DFT results

- 4H-silicon carbide, P incorporated on the C sublattice paired with Mg incorporated on the Si sublattice (P_{C}–Mg_{Si}), 4H polytype, charge +2, spin 3/2, on the quasi-cubic site of C and the quasi-cubic site of Si, about C3v symmetry, nucleus: C with 4 Si at 1.87 to 1.90 Å, 2.85 Å from the atom with the most spin, mean of 6 alike: r²SCAN on HSE06 geometries (remark: in a test radical the isotropic part was over 25% off the all-electron value) carbon-13 contact hyperfine coupling 5.31 MHz, anisotropic ¹³C HFC A_aniso (A∥ = A_iso + 2A_aniso) 2.46 MHz
- cubic diamond (carbon), substitutional Sc dopant (Sc_{C}), charge 0, spin 1/2, about Cs symmetry, nucleus: C with 4 C at 1.46 to 1.56 Å, 1.46 Å from the atom with the most spin, mean of 2 alike: hybrid DFT (HSE06) carbon-13 contact hyperfine coupling -7.77 MHz, anisotropic ¹³C HFC A_aniso (A∥ = A_iso + 2A_aniso) 0.96 MHz, spin-up minus spin-down electron count in the atom's Voronoi cell -0.002 electrons, spin-up minus spin-down s occupation in the atom's PAW sphere -0.001 electrons, p-orbital spin population in the atom's PAW sphere -0.005 electrons